First-principles data

Formula	Space group	Case	Method	Remark	Energy of substitution [eV]
TaSi2	P3212	Au substituting for Si, 1 in 18	r2SCAN+D3(BJ)	-	1.67
ditungsten boride (W$_{2}$B)	I4/mcm	Bi$_\text{W}$, 1 in 16	DFT-PBEsol	-	5.08
Ca1 O2 Zn1	P3$_{1}$21	Ag$_\text{Zn}$, 1 in 9	DFT-PBEsol	-	3.42
As3 Ge1 In1 Zn1	Cm	Cu$_\text{Zn}$, 1 in 6	DFT-HSE06	doubtful: it includes the strain energy of another functional's geometry	1.15
TaWMo5	I4mm	Hf substituting for Mo (site 1 of 5), 1 in 25	r2SCAN+D3(BJ)	-	0.79
La5 Sn1 Te4	I4/m	Y$_\text{La}$ (next to 1 Sn and 5 Te), 1 in 15	MACE-MPA-0 (machine-learned potential)	-	0.50
C15 TaV$_{2}$	-	In$_\text{V}$, 1 in 16	DFT-PBEsol	-	0.64
B11 TiAg	P4/nmm	Cd$_\text{Ti}$, 1 in 16	DFT-HSE06	-	0.99
Al12 V1	Im$\bar{3}$	Ge$_\text{Al}$, 1 in 24	r2SCAN-L	doubtful: it includes the strain energy of another functional's geometry	0.21
Al2 Ga1 P1 Sb2	P1	Se$_\text{Sb}$ (site 2 of 4), 1 in 8	DFT-r2SCAN	doubtful	-0.40
NiGa2O4	Imma	F substituting for O (next to 3 Ga and 1 Ni), 1 in 16	WC	not the ground state; doubtful: it includes the strain energy of another functional's geometry	0.63
Al1 Fe1 La2 O6	C2/m	Ge$_\text{Al}$, 1 in 4	r2SCAN+rVV10	not the ground state; doubtful: it includes the strain energy of another functional's geometry	4.25